Within PET-OMat-S (machine-learned potential), Hf3 N8 Si3 [C2, monoclinic] (remark: without LO-TO splitting) is found to have a top optical phonon of 930 cm⁻¹. Within TPSS, C2 Ge1 Si11 [R3m, rhombohedral] ((0001) biaxial strain, ε = -2.4%) is found to have a density of states within about 0.4 eV of the Fermi level of 0.143 states/eV per atom. Mn2SeTe [P-6m2] was studied in HSE06, where its largest spin moment on one atom equals 4.291 μB. Within revPBE, rock salt YAs [Fm3̄m, cubic] is found to have a density of states within about 0.2 eV of the Fermi level of 0.111 states/eV per atom. Within PBEsol, Au1 Cl6 Cs2 Mn1 [P3̄m1, trigonal] is found to have a net moment of 0.43 μB per atom. A sheet of Br3 V1 (both in-plane lattice constants changed by +1.5%) was studied in LAK (remark: doubtful: the run may have ended in a false, metastable or unconverged electronic or spin state), where its largest spin moment on one atom equals 1.999 μB. Within GFN1-xTB (tight binding), Al2PAs [P3m1] is found to have a volume of 21.4 Å³ per atom. Within PET-OMat-S (machine-learned potential), As1 B1 In1 Sb1 [P3m1, trigonal] is found to have an elastic constant C44 of 27.03 GPa.